Calculated properties

Crystal  Case  Theory  Remark  2nd largest harmonic wavenumber from the guest-only partial Hessian (sheet frozen) [cm^-1]  3rd largest harmonic wavenumber from the guest-only partial Hessian (sheet fixed) [cm^-1]
single Br atom on suspended graphene containing a Stone–Wales defect  where it lands  r2SCAN+rVV10  within the noise  62  59